First-principles data

With r²SCAN+rVV10 with HSE06 band edges, we obtain for a Ba3As14(011) (P21/c)/SrAu2O4(112) (I41/a) stack a valence band discontinuity ΔE_v (positive if higher in Ba3As14) of 1.26 eV and a conduction band discontinuity ΔE_c (positive if higher in Ba3As14) of -0.106 eV.
Calculations on TiRu(110) (Pm-3m) grown on ZrO2(100) (P42/nmc) with r²SCAN+rVV10 (remark: this method failed a lab check: work of separation) yield a W_sep of 2.07 J/m^2.
Calculations on the (001) facet of FeB-type YPt in Pnma with r²SCAN yield a surface energy σ of 1.3 J/m^2.
With r²SCAN+rVV10 with HSE06 band edges, we obtain for MoSe2 on HfSeS a conduction band discontinuity ΔE_c (positive if higher in MoSe2) of 0.885 eV.